Calculated properties

Calculations on NaSbBr2F4 in #84 with r²SCAN yield an electron density of states mass of 0.86 m_e, an effective density of conduction states at 300 K of 2e+19 per cm³, a distance to the next conduction band of 0.10 eV, a hole mass of 4.0 m_e, a hole density of states mass of 8.4 m_e and an effective density of valence states at 300 K of 6.1e+20 per cm³.
With r²SCAN, we obtain for Sc4InGeC2 in #187 an absorption of a small sphere in water (400 to 700 nm) of 20 μm²/μm³ and an absorption of a small sphere in water (700 to 1350 nm) of 5.4 μm²/μm³.
With r²SCAN+rVV10 shifted to the HSE06 gap, we obtain for C2H12Br4HgN2O in #11 a refractive index at long wavelengths of 1.83, an electronic permittivity of 3.34, a refractive index at 589 nm of 1.89, a birefringence at long wavelengths of 0.077, a birefringence at 589 nm of 0.087 and a Abbe number of 18.
Calculations on MnFeO3 (manganese iron oxide) in #73 with r²SCAN+U yield an electron density of states mass of 4.5 m_e, an effective density of conduction states at 300 K of 2.4e+20 per cm³, a distance to the next conduction band of its spin of 0.04 eV, a hole mass of 4.5 m_e, a hole density of states mass of 6.7 m_e and an effective density of valence states at 300 K of 4.3e+20 per cm³.